{"compound": "cubic nickel tin selenide (NiSnSe)", "space_group": "P2_13, no. 198", "system": "fixed PtSnSe cell", "method": "PBE", "⟨d_NN⟩ [Å]": 2.608, "average distance from the Ni site to its 6 nearest neighbors [Å]": 2.638}
{"compound": "hexagonal ordered Ge1.5Sn1.5N4", "space_group": "P-6, no. 174", "system": "+2.4% biaxial strain parallel to (0001), zero out-of-plane strain", "method": "PBE", "⟨d_NN⟩ [Å]": 1.934, "shortest Ge–neighbor distance in the first coordination shell [Å]": 1.874, "longest Ge bond length in the first coordination shell [Å]": 1.923}
{"compound": "Mo3SSe2Te3", "system": "isolated sheet", "method": "rev-vdW-DF2", "⟨d_NN⟩ [Å]": 2.590, "vertical distance between the top and bottom atoms [Å]": 17.89, "unit cell dimension a [Å]": 3.354, "average distance from the Mo site to its 6 nearest neighbors [Å]": 2.635}
{"compound": "ZrNCl", "system": "isolated sheet, strained -2.4% along both in-plane axes", "method": "PBEsol", "⟨d_NN⟩ [Å]": 2.262, "vertical distance between the top and bottom atoms [Å]": 5.734, "shortest N–neighbor distance in the first coordination shell [Å]": 2.101, "longest N bond length in the first coordination shell [Å]": 2.119}
{"compound": "orthorhombic LiInS2", "system": "sheared by +2.25% between the [100] and [010] axes", "method": "PBE", "⟨d_NN⟩ [Å]": 2.464, "shortest S–neighbor distance in the first coordination shell [Å]": 2.449, "longest S bond length in the first coordination shell [Å]": 2.502}
{"compound": "GeSe", "system": "sheet, +1.6% uniaxial strain in its plane, at right angles to a shortest lattice vector, other dimensions held", "method": "PBE", "⟨d_NN⟩ [Å]": 2.567, "vertical distance between the top and bottom atoms [Å]": 1.434, "shortest Se–neighbor distance in the first coordination shell [Å]": 2.567, "longest Se bond length in the first coordination shell [Å]": 2.582}
{"compound": "ScBN2", "space_group": "C2/m", "system": "on the lattice of AlBN2", "method": "rev-vdW-DF2", "⟨d_NN⟩ [Å]": 1.614, "average distance from the Sc site to its 3 nearest neighbors [Å]": 2.155}
{"compound": "hexagonal tantalum tungsten telluride (TaWTe4)", "space_group": "P-6m2, no. 187", "method": "rev-vdW-DF2", "⟨d_NN⟩ [Å]": 2.771, "unit cell dimension a [Å]": 3.614, "c-axis length [Å]": 14.05, "average distance from the Te site to its 3 nearest neighbors [Å]": 2.771}
{"compound": "zirconium molybdenum oxide (ZrMo2O8)", "system": "isolated sheet, strained +1% along both in-plane axes", "method": "r²SCAN", "⟨d_NN⟩ [Å]": 1.785, "vertical distance between the top and bottom atoms [Å]": 6.856, "shortest Mo–neighbor distance in the first coordination shell [Å]": 1.682, "longest Mo bond length in the first coordination shell [Å]": 1.803}
{"compound": "rhombohedral ordered Ta0.5Nb0.5C", "space_group": "R-3m, no. 166", "system": "+3% biaxial strain parallel to (0001), zero out-of-plane strain", "method": "PBE", "⟨d_NN⟩ [Å]": 2.279, "shortest Ta–neighbor distance in the first coordination shell [Å]": 2.272, "longest Ta bond length in the first coordination shell [Å]": 2.272}
{"compound": "Sb4Se3Te3", "system": "sheet, +3% biaxial strain in its plane", "method": "PBE", "⟨d_NN⟩ [Å]": 2.926, "vertical distance between the top and bottom atoms [Å]": 7.368, "shortest Te–neighbor distance in the first coordination shell [Å]": 3.025, "longest Te bond length in the first coordination shell [Å]": 3.163}
{"compound": "cubic Al2Au intermetallic", "space_group": "Fm-3m, no. 225", "system": "fixed Al2Cu cell", "method": "PBEsol", "⟨d_NN⟩ [Å]": 2.481, "average distance from the Au site to its 8 nearest neighbors [Å]": 2.481}
{"compound": "trigonal rubidium platinum fluoride (Rb2PtF6)", "space_group": "P-3m1, no. 164", "system": "sheared by +0.75% between the [11-20] and [1-100] axes", "method": "PBE", "⟨d_NN⟩ [Å]": 2.211, "shortest Rb–neighbor distance in the first coordination shell [Å]": 3.056, "longest Rb bond length in the first coordination shell [Å]": 3.122}
{"compound": "FeAl", "space_group": "Pm-3m", "system": "+1.6% biaxial strain in the (001) plane, other dimensions held", "method": "PBE", "⟨d_NN⟩ [Å]": 2.515, "shortest Al–neighbor distance in the first coordination shell [Å]": 2.515, "longest Al bond length in the first coordination shell [Å]": 2.515}
{"compound": "hexagonal ordered TiTe0.25Se0.75", "space_group": "P-6m2, no. 187", "system": "fixed Ti4TeS3 cell", "method": "PBE", "⟨d_NN⟩ [Å]": 2.542, "average distance from the Se site to its 6 nearest neighbors [Å]": 2.526}
{"compound": "monoclinic ordered K0.5Na0.5HTe", "space_group": "Pm, no. 6", "system": "[010] axis strained by +3.6%, remaining dimensions unchanged", "method": "PBE", "⟨d_NN⟩ [Å]": 2.170, "shortest Na–neighbor distance in the first coordination shell [Å]": 3.178, "longest Na bond length in the first coordination shell [Å]": 4.144}
{"compound": "orthorhombic tin lead germanide (SnPbGe2)", "space_group": "Pmm2, no. 25", "system": "[001] axis strained by +1.6%, remaining dimensions unchanged", "method": "PBE", "⟨d_NN⟩ [Å]": 2.670, "shortest Sn–neighbor distance in the first coordination shell [Å]": 2.724, "longest Sn bond length in the first coordination shell [Å]": 2.937}
{"compound": "SnCSi6", "space_group": "P-42m", "system": "-1.5% biaxial strain in the (001) plane, other dimensions held", "method": "PBE", "⟨d_NN⟩ [Å]": 2.153, "shortest Si–neighbor distance in the first coordination shell [Å]": 2.005, "longest Si bond length in the first coordination shell [Å]": 2.353}
{"compound": "tetragonal HfGeO4", "space_group": "P-42_1m, no. 113", "system": "+2.4% biaxial strain parallel to (001), zero out-of-plane strain", "method": "PBEsol", "⟨d_NN⟩ [Å]": 1.949, "shortest Hf–neighbor distance in the first coordination shell [Å]": 2.059, "longest Hf bond length in the first coordination shell [Å]": 2.106}
{"compound": "orthorhombic iron cobalt boride (FeCoB)", "space_group": "Fmmm, no. 69", "system": "sheared by +3% between the [010] and [100] axes", "method": "PBEsol", "⟨d_NN⟩ [Å]": 2.094, "shortest Fe–neighbor distance in the first coordination shell [Å]": 2.134, "longest Fe bond length in the first coordination shell [Å]": 2.672}
{"compound": "SbVTe4", "system": "isolated sheet, uniaxially strained in-plane by +3%, normal to a shortest lattice vector, remaining dimensions unchanged", "method": "PBE", "⟨d_NN⟩ [Å]": 2.778, "vertical distance between the top and bottom atoms [Å]": 3.377, "shortest Te–neighbor distance in the first coordination shell [Å]": 2.718, "longest Te bond length in the first coordination shell [Å]": 3.041}
{"compound": "ZrTi2Nb2N5", "space_group": "R3m", "system": "+1.5% shear strain between [0001] and [1-100]", "method": "PBE", "⟨d_NN⟩ [Å]": 2.166, "shortest Ti–neighbor distance in the first coordination shell [Å]": 2.126, "longest Ti bond length in the first coordination shell [Å]": 2.171}
{"compound": "InAlP2", "space_group": "P-4m2", "system": "+1% uniaxial strain along [001], other dimensions held", "method": "PBEsol", "⟨d_NN⟩ [Å]": 2.428, "shortest Al–neighbor distance in the first coordination shell [Å]": 2.393, "longest Al bond length in the first coordination shell [Å]": 2.393}
{"compound": "orthorhombic GeSi2O6", "space_group": "C222, no. 21", "system": "[001] axis strained by -2.25%, remaining dimensions unchanged", "method": "PBEsol", "⟨d_NN⟩ [Å]": 1.622, "shortest Si–neighbor distance in the first coordination shell [Å]": 1.606, "longest Si bond length in the first coordination shell [Å]": 1.613}